## RuRh in I41/amd
DFT-r2SCAN results
intrinsic resistivity at 300 K: 10.1 μΩ-cm

## Cd3Se2Te in P3m1, +3% biaxial strain in the (0001) plane
DFT-PBEsol results
lowest zone-centre optic mode frequency (negative when imaginary): 19.87 cm^-1

## CuAu6 in P4/mmm, No. 123
DFT-PBEsol results
K0: 151 GPa

## AlPS4 in I-4, -2% biaxial strain in the (001) plane
DFT-r2SCAN results
out-of-plane strain normal to (001): 2.243 %

## Ga6Ca in P4/mmm, No. 123
PET-MAD-S 1.6 (machine-learned potential) results
heat of formation: -0.30 eV atom⁻¹

## Pt2Au in I4/mmm
DFT (LDA) results
volume per atom: 15.3 Å3/atom

## Co3IrNb2 in R-3m, No. 166
DFT (LDA) results
density of electronic states g(E) within roughly 0.2 eV on either side of the Fermi level: 1.565 states/eV per atom

## Al4Ga4TeSe7 in P3m1, No. 156, +1% uniaxial strain along [11-20]
rVV10 results
lowest zone-centre optic mode frequency (negative when imaginary): 12.99 cm^-1

## In3Ga2As4Bi in R3m, No. 160
DFT-HSE06 results
remark: doubtful: it includes the strain energy of another functional's geometry
heat of formation: -0.26 eV atom⁻¹

## CdPd7 in Fm-3m, No. 225
MACE-MPA-0 (machine-learned potential) results
lowest zone-centre optic mode frequency (negative when imaginary): 87.90 cm^-1

## C5P4 in R3c, No. 161, at 1.5 GPa
rVV10 results
lowest zone-centre optic mode frequency (negative when imaginary): 41.66 cm^-1

## ordered GaP0.75As0.25 in R3m, No. 160
DFT-HSE06 results
calculated minimum vertical band gap: 2.095 eV

## SnTi2CaSrO8 in Cm, No. 8
DFT-r2SCAN results
heat of formation: -3.02 eV atom⁻¹

## AgBaO2 in P4/mmm, No. 123
DFT-r2SCAN results
remark: without LO-TO splitting
highest Γ-point phonon frequency: 483 cm^-1

## AuRb2I in Fm-3m, No. 225
ωB97X results
calculated minimum vertical band gap: 7.247 eV

## Pd2VNb in P4/mmm, No. 123, on the lattice of TaNbPd2
DFT-r2SCAN results
calculated bandgap energy: 0.00 eV

## ZnPd3 in Pm-3m, No. 221, +1.5% biaxial strain in the (001) plane
WC results
calculated bandgap energy: 0.00 eV

## Sn2HfTe6 in R-3, No. 148, at 2 GPa
HSE06+D3(BJ) results
lowest zone-centre optic mode frequency (negative when imaginary): 33.87 cm^-1

## Ti3O in R-3c, No. 167, on the lattice of Zr3O
HISS results
lowest zone-centre optic mode frequency (negative when imaginary): -125.8 cm^-1

## GaCuNiLa in R3m, No. 160
MACE-MPA-0 (machine-learned potential) results
heat of formation: -0.43 eV atom⁻¹

## CuMoZr2 in Fm-3m, No. 225
DFT-r2SCAN results
volume per atom: 17.9 Å3/atom

## Ta2O5 in C2/m, No. 12, at 9 GPa
B1WC results
calculated bandgap energy: 3.46 eV
experimental value: Ta2O5 (phase not stated) at ambient pressure: band gap = 3.85 eV (crystalline)

## Hg2GeSiAs4 in I-4, +1% uniaxial strain along [001]
DFT-r2SCAN results
lowest zone-centre optic mode frequency (negative when imaginary): 26.53 cm^-1

## Ta2W2Ru in I4/mmm
DFT-HSE06 results
lowest zone-centre optic mode frequency (negative when imaginary): 107.4 cm^-1

## InTlSe in P21/m, No. 11
AM05 results
calculated bandgap energy: 0.00 eV

## WMnSrBaO6 in F-43m, No. 216
MACE-MPA-0 (machine-learned potential) results
remark: doubtful: the cell and its end members may not have kept one structure
formation energy referenced to the Fm-3m phases of Ba2MnWO6 and Sr2MnWO6: 5.069 meV per atom

## Zn3S2Te in I-4m2, No. 119
PET-OMat-S (machine-learned potential) results
K0: 57 GPa

## Zn6CoSr in P4/mmm, No. 123
r2SCAN+rVV10 results
calculated bandgap energy: 0.00 eV

## RhNiZn2 in P4/mmm
DFT-PBEsol results
calculated bandgap energy: 0.00 eV

## Ba2Sr2InGa3Al4 in I4mm, +1.5% shear strain between [110] and [001]
DFT-HSE06 results
density of electronic states g(E) within roughly 0.4 eV on either side of the Fermi level: 0.237 states/eV per atom
total energy per atom referenced to zero strain: 0.511 meV per atom
shear stress: 0.396 GPa

## BeZn2S3 in P3m1, at 1 GPa
DFT-PBEsol results
volume per atom: 17.3 Å3/atom

## In2MgBa in Fm-3m, No. 225, on the lattice of CaMgIn2
optPBE-vdW results
calculated bandgap energy: 0.00 eV